{"compound": "CoAgCl3", "space_group": "#36", "method": "HSE06+D3(BJ)", "theoretical band gap [eV]": 3.3}
{"compound": "Na6AsPS8", "space_group": "#6", "system": "uniaxial [001] strain of +1%", "method": "HSE06", "theoretical band gap [eV]": 3.4}
{"compound": "AuCu5Sn2", "space_group": "Pmm2", "method": "HSE06", "theoretical band gap [eV]": 0.0}
{"compound": "XeC2O4F2", "space_group": "#12", "method": "r2SCAN+D3(BJ)", "theoretical band gap [eV]": 4.1}
{"compound": "LiCuIn2Se2S2", "space_group": "C2", "method": "PBEsol+D3(BJ)", "theoretical band gap [eV]": 0.6}
{"compound": "ordered GaTe0.5S0.5", "space_group": "#187", "system": "P3m1-type order, 0% pairs of dissimilar atoms", "method": "evGW0@r2SCAN", "theoretical band gap [eV]": 1.7}
{"compound": "Nb2Sn3S6Se4", "space_group": "P3m1", "method": "HSE06", "theoretical band gap [eV]": 0.0}
{"compound": "Al6Hf10N", "space_group": "#162", "system": "at the lattice parameters of Hf10Ga6N", "method": "PBEsol", "theoretical band gap [eV]": 0.0}
{"compound": "beta-lead(II) oxide", "system": "P = 0.5 GPa", "method": "HSE06+D3", "theoretical band gap [eV]": 3.0, "observed": "PbO (orthorhombic, Pbcm) at ambient pressure: band gap 2.7 eV (indirect)"}
{"compound": "Co6Hf7", "space_group": "#166", "system": "at the lattice parameters of Nb7Co6", "method": "r²SCAN", "theoretical band gap [eV]": 0.0}
{"compound": "AgNa2PS4", "space_group": "#82", "method": "HSE06", "theoretical band gap [eV]": 2.9}
{"compound": "ScB4As5", "space_group": "I-4", "method": "GFN1-xTB (tight binding)", "theoretical band gap [eV]": 0.7}
{"compound": "tin ditelluride (SnTe2)", "space_group": "#186", "method": "SCAN", "theoretical band gap [eV]": 0.0}
{"compound": "C6H22Br4N2Sn", "space_group": "#2", "system": "P = 2 GPa", "method": "r2SCAN+D3(BJ)", "theoretical band gap [eV]": 4.6}
{"compound": "AlGa2In4As7", "space_group": "#5", "system": "(001) in-plane biaxial strain of +1.6%", "method": "vdW-DF3-opt1", "theoretical band gap [eV]": 0.0}
{"compound": "ordered CaGe2Se1.5S1.5", "space_group": "#10", "system": "at the lattice parameters of Ca2Sn4Se3S3", "method": "HISS", "theoretical band gap [eV]": 1.3}
{"compound": "Pt5Co2Ge3Si5", "space_group": "#160", "method": "PBEsol", "theoretical band gap [eV]": 0.0}
{"compound": "VGeO4", "space_group": "#59", "method": "HSEsol", "theoretical band gap [eV]": 2.6}
{"compound": "FeMoHf", "space_group": "#74", "method": "PBEsol+DMFT", "theoretical band gap [eV]": 0.0}
{"compound": "IrAsTe", "space_group": "#29", "system": "uniaxial [010] strain of -1.5%", "method": "TASK", "theoretical band gap [eV]": 1.2}
{"compound": "alpha-MnMoO4-type chromium vanadate", "method": "PBE0", "theoretical band gap [eV]": 4.0, "observed": "CrVO4 (phase II): band gap 2.6 eV"}
{"compound": "CuAu", "space_group": "#221", "system": "(001) in-plane biaxial strain of -1.2%", "method": "SG4", "theoretical band gap [eV]": 0.0}
{"compound": "Al4Ni3Ru", "space_group": "#123", "method": "HSE06", "theoretical band gap [eV]": 0.0}
{"compound": "WTl3O3F3", "space_group": "#146", "method": "AM05", "theoretical band gap [eV]": 3.6}
{"compound": "RhRbCs3O4", "space_group": "#8", "system": "shear strain of +1.8% between the [010] and [100] directions", "method": "HSE06", "theoretical band gap [eV]": 2.4}
{"compound": "ordered Sn2PbS0.5Te2.5", "space_group": "#156", "system": "uniaxial [11-20] strain of +1.5%", "method": "PBEsol", "remark": "doubtful: the gap is so narrow that the bands may be crossed or inverted", "theoretical band gap [eV]": 0.1}
{"compound": "UIrSi", "space_group": "Pnma", "system": "+1.5% biaxial strain in the (001) plane", "method": "HSE06", "theoretical band gap [eV]": 0.0}
{"compound": "Co2ZrGe3", "space_group": "#139", "system": "(001) in-plane biaxial strain of -3%", "method": "PBEsol", "theoretical band gap [eV]": 0.0}
{"compound": "BiMn2Na3O6", "space_group": "#5", "method": "PBEsol+DMFT", "theoretical band gap [eV]": 2.2}
{"compound": "TiZr2S2Se4", "space_group": "#156", "system": "(0001) in-plane biaxial strain of -1%", "method": "LDA", "theoretical band gap [eV]": 0.0}
{"compound": "GeSb2Se2Te2", "space_group": "#166", "method": "LDA", "theoretical band gap [eV]": 0.0}
{"compound": "AlV2", "space_group": "#139", "method": "PBEsol", "theoretical band gap [eV]": 0.0}